DFT results

- baddeleyite-type hafnium oxide, Ti_Hf–O_i, charge -1, spin 1/2, about C1 symmetry, nucleus: Ti with 7 O at 1.86 to 2.52 Å, part of the defect, 3.61 Å from the atom with the most spin: DFT-HSE06 (remark: transition-metal guests' couplings missed their lab check; this charge is never the stable one) principal ⁴⁷Ti hyperfine value (smallest in size) 0.00 MHz, principal ⁴⁷Ti hyperfine value (middle in size) -0.09 MHz, principal ⁴⁷Ti hyperfine value (largest in size) -0.26 MHz, core-polarization part of the isotropic ⁴⁷Ti hyperfine coupling -0.08 MHz
- anatase TiO2 [I41/amd], Y on Ti's site next to interstitial H, charge +1, spin 1/2, about Cs symmetry, nucleus: Ti with 6 O at 1.83 to 2.13 Å, 2.13 Å from the atom with the most spin: DFT-HSE06 (remark: a lower, rearranged state exists) principal ⁴⁷Ti hyperfine value (smallest in size) 2.48 MHz, principal ⁴⁷Ti hyperfine value (middle in size) 2.82 MHz, principal ⁴⁷Ti hyperfine value (largest in size) 3.00 MHz, core-polarization part of the isotropic ⁴⁷Ti hyperfine coupling -0.93 MHz
- MgO [Fm-3m], N on O's site next to Ti on Mg's site, charge +2, spin 1/2, about C2v symmetry, nucleus: Ti with 5 O at 1.98 to 2.01 Å and 1 N at 2.00 Å, part of the defect, 2.0 Å from the atom with the most spin: DFT-HSE06 (remark: transition-metal guests' couplings missed their lab check) principal ⁴⁷Ti hyperfine value (smallest in size) 4.54 MHz, principal ⁴⁷Ti hyperfine value (middle in size) 5.08 MHz, principal ⁴⁷Ti hyperfine value (largest in size) 5.16 MHz, core-polarization part of the isotropic ⁴⁷Ti hyperfine coupling -1.42 MHz
- bixbyite indium oxide, Ti_In–O_i, charge +2, spin 1/2, on the In site with 6 O at a mean 2.19 Å, about C1 symmetry, nucleus: Ti with 7 O at 1.91 to 2.13 Å, part of the defect, 2.13 Å from the atom with the most spin: DFT-HSE06 (remark: transition-metal guests' couplings missed their lab check) principal ⁴⁷Ti hyperfine value (smallest in size) 0.81 MHz, principal ⁴⁷Ti hyperfine value (middle in size) 0.97 MHz, principal ⁴⁷Ti hyperfine value (largest in size) 1.66 MHz, core-polarization part of the isotropic ⁴⁷Ti hyperfine coupling -0.88 MHz
- wurtzite AlN [P63mc], Ti on Al's site next to Zr on Al's site, charge +1, spin 1/2, about Cs symmetry, nucleus: Ti with 4 N at 1.94 to 2.07 Å, part of the defect and with the most spin: DFT-HSE06 (remark: transition-metal guests' couplings missed their lab check; much of the isotropic part may be the PAW potential's error; the orbital term is left out, and may be large) principal ⁴⁷Ti hyperfine value (smallest in size) 14.7 MHz, principal ⁴⁷Ti hyperfine value (middle in size) 28.2 MHz, principal ⁴⁷Ti hyperfine value (largest in size) 64.3 MHz, core-polarization part of the isotropic ⁴⁷Ti hyperfine coupling 50.3 MHz